Calculations on the complex formed by a Ti atom occupying a Ga lattice site and the O vacancy in beta-Ga₂O₃ [No. 12] (with the Ga site 6-coordinated by O (⟨d⟩ = 2.00 Å) and the O site 4-coordinated by Ga (⟨d⟩ = 2.01 Å), net spin moment 0 μ_B at q = +3, 1 μ_B at q = +2) with r2SCAN (remark: one charge is never the lowest (negative U); the pair isn't bound at some charges; the host also self-traps holes; from an extrapolated curve; such barriers missed their lab check, and real ones can be far lower) yield an activation barrier for capture of a hole at charge +2, Marcus model of 0.61 eV.
Calculations on the complex formed by a S atom occupying a N lattice site and the N vacancy in GaN (total magnetic moment 0 μB for q = +2 and 1 μB for q = +1) with HSE06 (remark: the pair isn't bound at some charges; such barriers missed their lab check, and real ones can be far lower) yield a non-radiative electron-capture barrier by Marcus theory, starting from charge state +2 of 0.00 eV, a classical hole capture barrier at charge +1 from the configuration coordinate diagram of 1.03 eV and an activation barrier for capture of a hole at charge +1, Marcus model of 0.92 eV.